Calculated properties

1. trigonal VTi2S4Se2 [P3m1, #156]: PBE+D3(BJ) density of states within about 0.4 eV of the Fermi level 0.410 states/eV per atom, spin polarisation near the Fermi level 29.56 %, largest spin moment on one atom 0.905 μB
2. cubic InAgLi2 [F-43m, #216], point defect Li(In)^{×}, supercell of 32 atoms: r2SCAN meta-GGA density of states within about 0.4 eV of the Fermi level 0.303 states/eV per atom
3. trigonal MoNbS2Se2 [P3m1, #156], point defect Cl(Se) (next to 3 Mo), 1 out of 8: MS2 (remark: doubtful: the average over energy may be far from the value at the Fermi level itself, and can even change the other way) density of states within about 0.4 eV of the Fermi level 0.462 states/eV per atom
4. tetragonal AgLaSb2 [P4/nmm, #129], point defect V(La)^{×}, supercell of 32 atoms: DFT (PBEsol) density of states within about 0.4 eV of the Fermi level 0.440 states/eV per atom
5. monoclinic ordered Zr0.5Ti0.5Si [P21/m, #11]: DFT (PBEsol) density of states within about 0.4 eV of the Fermi level 0.358 states/eV per atom
6. A15 Ta3Ge, point defect C(i)^{×}, supercell of 32 atoms: DFT (PBE) density of states within about 0.4 eV of the Fermi level 0.706 states/eV per atom
7. orthorhombic MoW2Ge2Si4 [Imm2, #44]: RPBE density of states within about 0.4 eV of the Fermi level 0.173 states/eV per atom
8. ordered TaSe1.25S0.75, two-dimensional crystal: r2SCAN meta-GGA density of states within about 0.4 eV of the Fermi level 0.541 states/eV per atom
9. Ti2CuAl [P4/mmm], neutral Cu vacancy, 32-atom cell: DFT (PBEsol) density of states within about 0.4 eV of the Fermi level 1.105 states/eV per atom, net spin moment of the cell 0.001 μB, largest spin moment on one atom 0.000 μB
10. HfTi4N5 [R-3m], neutral Ti-on-Hf antisite, 40-atom cell: DFT (PBE) density of states within about 0.4 eV of the Fermi level 0.415 states/eV per atom
11. hexagonal VCrS4 [P-6m2, #187], point defect Vac(S)^{×} (next to 3 V), supercell of 24 atoms: PBE+D3(BJ) density of states within about 0.4 eV of the Fermi level 0.284 states/eV per atom, largest spin moment on one atom 0.002 μB
12. trigonal TiZrHfN3 [P3m1, #156], point defect Ta(Zr), 1 out of 4: DFT (PBEsol) density of states within about 0.4 eV of the Fermi level 0.340 states/eV per atom
13. monoclinic Ga3InN2As2 [Pm, #6]: DFT (PBE) density of states within about 0.4 eV of the Fermi level 0.108 states/eV per atom
14. trigonal MoWNb [P3m1, #156], point defect W(Nb)^{×}, supercell of 27 atoms: r2SCAN+D3(BJ)-ATM density of states within about 0.4 eV of the Fermi level 0.444 states/eV per atom
15. B11 AgZr, point defect Au(Ag), 1 out of 16: r2SCAN+SOC density of states within about 0.4 eV of the Fermi level 0.520 states/eV per atom
16. W2GeSi3 [Amm2], neutral Si vacancy (next to 3 Ge, 2 Si and 5 W), 36-atom cell: r2SCAN+D3(BJ) density of states within about 0.4 eV of the Fermi level 0.281 states/eV per atom
17. orthorhombic TiScN2 [Pmmn, #59], point defect Mg(Ti), 1 out of 8: DFT (PBE) density of states within about 0.4 eV of the Fermi level 0.259 states/eV per atom
18. tetragonal ordered Hf0.5Ti0.5N [P4/mmm, #123], point defect Zr(Hf), with 12.5% zirconium: DFT (PBEsol) density of states within about 0.4 eV of the Fermi level 0.389 states/eV per atom
19. tetragonal Bi2Pd2Ba [P4/mmm, #123]: TPSS density of states within about 0.4 eV of the Fermi level 0.574 states/eV per atom
20. Mg3CdCu8 [P-4m2], neutral Mg vacancy (next to 12 Cu and 4 Mg), 24-atom cell: DFT (PBEsol) density of states within about 0.4 eV of the Fermi level 0.356 states/eV per atom
21. tetragonal CuInY2 [P4/mmm, #123]: TPSS density of states within about 0.4 eV of the Fermi level 0.862 states/eV per atom
22. face-centered cubic platinum, point defect Ni(Pt), with 12.5% nickel: WC density of states within about 0.4 eV of the Fermi level 1.472 states/eV per atom, spin polarisation near the Fermi level -22.04 %, largest spin moment on one atom 0.913 μB
23. trigonal Zr3CN2 [P-3m1, #164], point defect V(N)^{×}, supercell of 24 atoms: DFT (PBE) density of states within about 0.4 eV of the Fermi level 0.310 states/eV per atom
24. rhombohedral TaTiSi2 [R-3m, #166]: DFT (PBE) density of states within about 0.4 eV of the Fermi level 0.567 states/eV per atom